Calculated properties

HSE06 hybrid DFT gives a two-dimensional crystal of CoTeBr (C2/m, No. 12) (number of layers: 1) a calculated smallest direct gap of 2.146 eV.
DFT-LDA predicts that Cr2Ag2SbS6 (C2/m, No. 12) has a largest spin moment on one atom of 2.587 μB.
HSE06 hybrid DFT predicts that the (10-11) surface of ScCo6Ge4Si2 (P6/mmm) (3.7 Å film) has a density of states within about 0.2 eV of the Fermi level of 0.350 states/eV per atom.
r2SCAN meta-GGA gives a slab cut parallel to the (010) plane of Ta5Ru (thickness ≈ 14 Å, indexed as {110} in the underlying cubic cell) a density of states within about 0.2 eV of the Fermi level of 0.849 states/eV per atom.
HSE06 hybrid DFT predicts that Fe5CoNi2 (P1, No. 1) (closely spaced impurity pair) (remark: doubtful: it includes the strain energy of another functional's geometry) has an interaction energy of the pair (negative for attraction) of 0.401 eV.
SevenNet-l3i5 (machine-learned potential) gives HgB2SnO6 (R-3) an elastic constant C44 of 14.12 GPa, a Poisson's ratio (Hill average) of 0.388, a longitudinal speed of sound in a polycrystal of 5.040 km/s, a transverse speed of sound in a polycrystal of 2.155 km/s and an elastic Debye temperature of 320.6 K.
rMS-RPBEl predicts that PuNTe (P4/nmm) has a density of states within about 0.4 eV of the Fermi level of 1.685 states/eV per atom, a spin polarisation near the Fermi level of 71.97 % and a largest spin moment on one atom of 4.150 μB.
MACE-MPA-0 (machine-learned potential) gives RuCo2NiRh2Al6 (Pmm2) a bulk modulus of 191 GPa.